DFT results

1. BaSbPO2 [P4/mmm]: MACE-MPA-0 (machine-learned potential) elastic stiffness c44 17.85 GPa, Poisson's ratio (Voigt–Reuss–Hill average) 0.281, polycrystalline longitudinal sound velocity 4.615 km s⁻¹, polycrystalline transverse sound velocity 2.545 km s⁻¹, Debye temperature Θ_D from the average sound velocity 312.8 K
2. Cs2CuBiF6 [P4/mmm]: PET-MAD-S 1.6 (machine-learned potential) elastic stiffness c44 17.46 GPa
3. ScLuAl2O6 [P-3m1]: SevenNet-l3i5 (machine-learned potential) elastic stiffness c44 132.8 GPa
4. wurtzite CdO: GGA-PBE (remark: doubtful) elastic stiffness c44 18.21 GPa, Poisson's ratio (Voigt–Reuss–Hill average) 0.407, polycrystalline longitudinal sound velocity 4.303 km s⁻¹, polycrystalline transverse sound velocity 1.703 km s⁻¹, Debye temperature Θ_D from the average sound velocity 222.6 K; vs measured: CdO (cubic, Fm-3m): Debye temperature 415 K